{"formula": "Ca₂Pd₆SiP", "sg": "Pmmn, No. 59", "xc": "DFT (r2SCAN)", "reflectance at a wavelength of 450 nm [%]": 48, "reflectance at a wavelength of 550 nm [%]": 46, "reflectance at a wavelength of 633 nm [%]": 47, "reflectance at a wavelength of 650 nm [%]": 47}
{"formula": "Ni2PdGa2", "sg": "P4/mbm", "xc": "DFT (r2SCAN)", "reflectance at a wavelength of 450 nm [%]": 43, "reflectance at a wavelength of 550 nm [%]": 43, "reflectance at a wavelength of 633 nm [%]": 50, "reflectance at a wavelength of 650 nm [%]": 52}
{"formula": "HfNbSb", "sg": "Pnma, No. 62", "xc": "DFT (r2SCAN)", "reflectance at a wavelength of 450 nm [%]": 47, "reflectance at a wavelength of 550 nm [%]": 52, "reflectance at a wavelength of 633 nm [%]": 53, "reflectance at a wavelength of 650 nm [%]": 53}
{"formula": "TaRhIrAl", "sg": "I4̄m2, No. 119", "xc": "DFT (r2SCAN)", "reflectance at a wavelength of 450 nm [%]": 51, "reflectance at a wavelength of 550 nm [%]": 49, "reflectance at a wavelength of 633 nm [%]": 51, "reflectance at a wavelength of 650 nm [%]": 51}
{"formula": "Zr₂Cu₅Zn₁₂", "sg": "R3̄m, No. 166", "xc": "DFT (r2SCAN)", "reflectance at a wavelength of 450 nm [%]": 41, "reflectance at a wavelength of 550 nm [%]": 53, "reflectance at a wavelength of 633 nm [%]": 59, "reflectance at a wavelength of 650 nm [%]": 61}
{"formula": "AgZn₃", "sg": "Pmmn, No. 59", "xc": "DFT (r2SCAN)", "reflectance at a wavelength of 450 nm [%]": 72, "reflectance at a wavelength of 550 nm [%]": 65, "reflectance at a wavelength of 633 nm [%]": 60, "reflectance at a wavelength of 650 nm [%]": 59}
{"formula": "Fe₂Zn", "sg": "I4₁/amd, No. 141", "xc": "DFT (r2SCAN)", "reflectance at a wavelength of 450 nm [%]": 54, "reflectance at a wavelength of 550 nm [%]": 62, "reflectance at a wavelength of 633 nm [%]": 63, "reflectance at a wavelength of 650 nm [%]": 63}
{"formula": "LaNiAgSi2", "sg": "P4/nmm", "xc": "DFT (r2SCAN)", "reflectance at a wavelength of 450 nm [%]": 47, "reflectance at a wavelength of 550 nm [%]": 45, "reflectance at a wavelength of 633 nm [%]": 50, "reflectance at a wavelength of 650 nm [%]": 50}